Calculated properties

formula & case & method & remark & result \\
\hline
the reaction Mo(C6H6)2* → Mo(cyclo[CCHCHCHCHCH])(C6H6)* + H* on Mo(321) precovered with 1.2 C6H6 per nm² & 1.67 nm² cell & optB88-vdW//rev-vdW-DF2 & the same calculation in rev-vdW-DF2 missed its lab check on clean surfaces' barriers; an adsorbate's ring lies on the surface, and has nearly left its metal; DFT didn't follow the whole path & E$_{a}$ from the adsorbed reactant 0.53 eV \\
H abstraction from H$_{2}$O* forming OH* and H* on Ir(211) functionalized with 1.6 acac per nm² & 1.82 nm² cell, acac: acetylacetonate & RPBE//rev-vdW-DF2 & the layer rearranges into a lower form than its reference; the layer has a lower arrangement that the search missed; counts from the reactant's rearranged layer; the top may be too high, as its layer is in a higher form than the reactant's; the search may have missed a lower arrangement of the layer & E$_{a}$ from the adsorbed reactant 1.05 eV \\
the reaction Rh(C2H4)2(acac)* → Rh(C2H4)2* + acac* on Rh(111) precovered with 10.2 Si per nm² & 1.57 nm² cell, acac: acetylacetonate & r²SCAN+rVV10//rev-vdW-DF2 & the same calculation in rev-vdW-DF2 missed its lab check on clean surfaces' barriers; the surface itself rearranges; a bond is so stretched that an adsorbate may be little more than its pieces; an adsorbed state may be short-lived; the saddle has no imaginary mode on a rigid slab; the slab's lower magnetic state isn't used & E$_{a}$ from the adsorbed reactant 0.15 eV \\
reaction Ru(C2H5)Cp(CO)2* → RuCp(CO)2* + C2H5* on Ru(0001) precovered with 7.5 NH per nm² & slab area 1.59 × 10⁻¹⁴ cm² per cell & rev-vdW-DF2 & this method missed its lab check on clean surfaces' barriers; the layer has a lower arrangement that the search missed & E$_{a}$ from the adsorbed reactant 1.07 eV \\
cleavage of CH$_{2}$CH* into C$_{2}$H$_{2}$* and H* on the Al/Cu-terminated (101) surface of θ-phase CuAl$_{2}$ & - & optB88-vdW//rev-vdW-DF2 & the same calculation in rev-vdW-DF2 missed its lab check & E$_{a}$ from the adsorbed reactant 1.21 eV \\
loss of one F atom from adsorbed Al(CH$_{3}$)$_{2}$F to the surface, forming Al(CH$_{3}$)$_{2}$* and F*, on Al-terminated Ni$_{2}$Al$_{3}$(10$\bar{1}$1) & - & optB88-vdW//rev-vdW-DF2 & the same calculation in rev-vdW-DF2 missed its lab check & E$_{a}$ from the adsorbed reactant 0.56 eV; E$_{a}$,app (from the gas-phase reactant) -1.26 eV \\
SiH$_{3}$CH$_{3}$* splitting into CH$_{3}$* and SiH$_{3}$* on the (112) facet of tetragonal MoSi$_{2}$, Si-terminated, with 9.7 CO per nm² preadsorbed & slab area 1.24 × 10⁻¹⁴ cm² per cell & r²SCAN+rVV10//rev-vdW-DF2 & the same calculation in rev-vdW-DF2 missed its lab check on clean surfaces' barriers; the surface itself rearranges; the layer rearranges into a lower form than its reference; an adsorbed state may be short-lived; the layer has a lower arrangement that the search missed; the barrier may be too high, as the path starts above the reactants' lowest state; counts from the reactant's rearranged layer; the top may be too high, as its layer is in a higher form than the reactant's; may include a further rebuilding of the surface; only an estimate, as no saddle converged & E$_{a}$ from the adsorbed reactant 3.02 eV \\
dissociation of adsorbed SiH$_{2}$I$_{2}$ into adsorbed SiH$_{2}$I and I on the Cl-covered, Si-terminated TaSi$_{2}$(10$\bar{1}$2) surface (9.2 Cl nm⁻²) & slab area 1.53 × 10⁻¹⁴ cm² per cell & optB88-vdW//rev-vdW-DF2 & the same calculation in rev-vdW-DF2 missed its lab check on clean surfaces' barriers; the surface itself rearranges; the layer rearranges into a lower form than its reference; it may split as it lands; the layer has a lower arrangement that the search missed; the barrier may be too high, as the path starts above the reactants' lowest state; counts from the reactant's rearranged layer; the top may be too high, as its layer is in a higher form than the reactant's; may include a further rebuilding of the surface; the layer is metastable; DFT didn't follow the whole path & E$_{a}$ from the adsorbed reactant 2.55 eV \\
C$_{2}$H$_{6}$* → C$_{2}$H$_{5}$* + H* over the clean Al-terminated D023-ZrAl$_{3}$(110) surface & - & r²SCAN+rVV10//rev-vdW-DF2 & the same calculation in rev-vdW-DF2 missed its lab check & E$_{a}$ from the adsorbed reactant 1.36 eV; E$_{a}$,app (from the gas-phase reactant) 1.16 eV \\
the reaction SiH2Cl2* → SiH2Cl* + Cl* on Si-terminated CoSi2(111) precovered with 1.3 iPr-amd per nm² & 1.49 nm² cell, iPr-amd: N,N'-diisopropylacetamidinate & r²SCAN+rVV10//rev-vdW-DF2 & the same calculation in rev-vdW-DF2 missed its lab check on clean surfaces' barriers & E$_{a}$ from the adsorbed reactant 0.94 eV; reverse barrier referenced to the products adsorbed separately 2.11 eV; E$_{a}$,app (from the gas-phase reactant) 0.57 eV \\
reaction Ti(N(CH3)2)4* → Ti(CH3NCH2)(N(CH3)2)3* + H* on Si/Ti-terminated C54-TiSi2(131) (axes a < b < c) & - & RPBE//rev-vdW-DF2 & the reactant is unbound in this method, so this means little & E$_{a}$ from the adsorbed reactant 1.08 eV \\
reaction Ru(CO)4* → Ru(CO)3* + CO* on Ru/Si-terminated CsCl-type RuSi(110) precovered with 16.5 Ru per nm² & slab area 0.97 × 10⁻¹⁴ cm² per cell & rev-vdW-DF2 & this method missed its lab check on clean surfaces' barriers; the program warned about an electronic state; an adsorbed state may be short-lived; it may split as it lands & E$_{a}$ from the adsorbed reactant 0.02 eV \\